DFT results

| Crystal | Symmetry | Case | measured | Method | Remark | Result |
|---|---|---|---|---|---|---|
| ScNb2Mn3 | P4/mmm | - | - | DFT (r2SCAN) | - | crystal density 6.355 g/cm^3; ⟨dNN⟩ 2.734 Å; lattice parameter a 3.279 Å; c lattice constant 9.616 Å; mean distance between the scandium site and the 8 closest atoms 3.041 Å |
| Cu7Al | P-6m2 | - | - | DFT-PBEsol | - | crystal density 8.410 g/cm^3; ⟨dNN⟩ 2.535 Å; lattice parameter a 5.092 Å; c lattice constant 4.148 Å; mean distance between the copper site and the 12 closest atoms 2.544 Å |
| hcp Al | P63/mmc | - | Al (Fm-3m): density 2.699 g/cm³ (99.996% Al) | DFT (r2SCAN) | - | crystal density 2.795 g/cm^3; ⟨dNN⟩ 2.825 Å; lattice parameter a 2.825 Å; c lattice constant 4.639 Å; smallest separation between any aluminum atom and another atom 2.825 Å |
| Mo2Rh | Fd-3m | - | - | DFT-PBEsol | - | crystal density 10.69 g/cm^3; ⟨dNN⟩ 2.676 Å; lattice parameter a 7.156 Å; mean distance between the molybdenum site and the 6 closest atoms 2.530 Å |
| FeVF6 | Fm-3m | - | - | DFT (r2SCAN) | not the ground state | crystal density 3.196 g/cm^3; ⟨dNN⟩ 1.922 Å; lattice parameter a 7.713 Å; mean distance between the vanadium site and the 6 closest atoms 1.920 Å |
| CdHgC4N4Se3S | P1 | - | - | DFT (r2SCAN) | - | crystal density 3.631 g/cm^3; ⟨dNN⟩ 1.511 Å; b-axis lattice constant 8.587 Å; c lattice constant 8.614 Å; average nearest-neighbor distance for selenium atoms 1.796 Å; average nearest-neighbor distance for sulfur atoms 1.634 Å |
| Al2Sn3SiO11 | P1 | - | - | rVV10 | - | crystal density 4.071 g/cm^3; ⟨dNN⟩ 1.812 Å; lattice parameter a 5.455 Å; b-axis lattice constant 5.581 Å; c lattice constant 9.392 Å; mean separation ⟨d⟩ between silicon and its 4 closest neighbors 1.652 Å |
| Nb2RuMo | C2/m | - | - | DFT (r2SCAN) | - | crystal density 9.830 g/cm^3; ⟨dNN⟩ 2.719 Å; lattice parameter a 5.559 Å; b-axis lattice constant 8.806 Å; c lattice constant 2.821 Å; β angle of the conventional unit cell 110.5 degrees |
| Cd3PbSn2S6 | Pm | - | - | DFT-PBEsol | - | crystal density 6.120 g/cm^3; ⟨dNN⟩ 2.668 Å; lattice parameter a 5.751 Å; b-axis lattice constant 3.918 Å; c lattice constant 11.75 Å; β angle of the conventional unit cell 93.14 degrees |
| Ir7Cd | Fm-3m | - | - | DFT (r2SCAN) | - | crystal density 20.64 g/cm^3; ⟨dNN⟩ 2.747 Å; lattice parameter a 7.771 Å; mean distance between the cadmium site and the 12 closest atoms 2.747 Å |
| CdRh2Sn | Fm-3m | - | - | DFT (r2SCAN) | - | crystal density 11.12 g/cm^3; ⟨dNN⟩ 2.767 Å; lattice parameter a 6.391 Å; mean distance between the tin site and the 8 closest atoms 2.767 Å |
| BTe | Fmm2 | - | - | r²SCAN+D3(BJ) | - | crystal density 5.454 g/cm^3; ⟨dNN⟩ 2.003 Å; lattice parameter a 3.547 Å; c lattice constant 6.128 Å; mean distance between the tellurium site and the 3 closest atoms 2.299 Å |
| cubic Cs2NaAlF6 | Fm-3m | +2% biaxial strain in the (001) plane | - | hybrid DFT (HSE06) | - | crystal density 4.319 g/cm^3; ⟨dNN⟩ 2.141 Å; distance from aluminum to the closest atom in its first coordination shell 1.837 Å; maximum first-shell bond length around aluminum 1.839 Å; strain along the (001) plane normal -2.528 % |
| Ba2PbSrO4 | P4/mmm | - | - | DFT (r2SCAN) | - | crystal density 6.780 g/cm^3; ⟨dNN⟩ 2.682 Å; lattice parameter a 5.378 Å; c lattice constant 5.364 Å; mean separation ⟨d⟩ between barium and its 6 closest neighbors 2.687 Å; mean separation ⟨d⟩ between lead and its 6 closest neighbors 2.687 Å |
| CsCl-type ScPt | - | - | - | DFT-PBEsol | - | crystal density 11.49 g/cm^3; ⟨dNN⟩ 2.825 Å; mean separation ⟨d⟩ between platinum and its 8 closest neighbors 2.825 Å |
| Ba2CdS3 | Immm | - | - | DFT (r2SCAN) | - | crystal density 4.666 g/cm^3; ⟨dNN⟩ 2.921 Å; lattice parameter a 4.259 Å; b-axis lattice constant 6.289 Å; c lattice constant 12.84 Å; mean distance between the cadmium site and the 6 closest atoms 2.921 Å |